formula & space group & case & functional & remark & result \\
\hline
monoclinic HfO2 & P2_1/c & hafnium vacancy (VHf), total magnetization (μB): 1 for q = -1, 0 for q = -2, metastable minimum for q = -1 & hybrid DFT (HSE06) & one charge is never the lowest (negative U); the host also self-traps holes; such barriers missed their lab check, and real ones can be far lower & Marcus-theory energy barrier to hole capture, initial charge -2 0.04 eV \\
α-quartz SiO2 & P3_221 & gallium substitutional on silicon (GaSi), total magnetization (μB): 2 for q = +1, 1 for q = 0, metastable minimum for q = 0 & DD-r2SCAN & such barriers missed their lab check, and real ones can be far lower & Marcus-theory energy barrier to hole capture, initial charge 0 0.01 eV \\
GaN & - & gallium vacancy neighboring a boron substitutional on gallium (VGa–BGa), spin magnetic moments of 2 and 3 μB in charge states +1 and 0, respectively & DD-r2SCAN & the same atoms are lower as another defect; may be a broken-symmetry spin state; the spin is unsure; other motions may carry the capture; such barriers missed their lab check, and real ones can be far lower & Eb (Marcus), electron capture, q = +1 2.08 eV \\
β-Si3N4 & P63/m & Sb on Si's site, net spin 0 μB at charge +1 and 1 μB at charge 0 & HISS & one charge is never the lowest (negative U); other motions may carry the capture; such barriers missed their lab check, and real ones can be far lower & Eb (Marcus), electron capture, q = +1 0.24 eV \\
Si & - & substitutional selenium atom neighboring a substitutional selenium atom (SeSi–SeSi), spin magnetic moments of 0 and 1 μB in charge states +2 and +1, respectively & hybrid DFT (HSE06) & such barriers missed their lab check, and real ones can be far lower & Eb (Marcus), electron capture, q = +2 1.39 eV \\
4H-SiC & P63mc & vacancy of Si next to a vacancy of Si, on the quasi-cubic site of Si and the quasi-cubic site of Si, net spin 2 μB at charge 0 and 3 μB at charge -1 & DFT (r2SCAN) & the same atoms are lower as another defect; the spin is unsure; may be a broken-symmetry spin state; such barriers missed their lab check, and real ones can be far lower & Marcus-theory energy barrier to hole capture, initial charge -1 0.74 eV \\
monoclinic ZrO2 & P2_1/c & rhodium substitutional on zirconium (RhZr), spin magnetic moments of 1 and 0 μB in charge states 0 and -1, respectively & DD-r2SCAN & the host also self-traps holes; such barriers missed their lab check, and real ones can be far lower & Marcus-theory energy barrier to hole capture, initial charge -1 0.52 eV \\
zinc-blende SiGe & F-43m & B on Ge's site next to a vacancy of Si, an ordered alloy, net spin 2 μB at charge -1 and 1 μB at charge -2 & DD-r2SCAN & the spin is unsure; the pair isn't bound at some charges; the carrier changes its orbital on the way; such barriers missed their lab check, and real ones can be far lower & Eb (Marcus), electron capture, q = -1 0.02 eV; Marcus-theory energy barrier to hole capture, initial charge -2 1.07 eV \\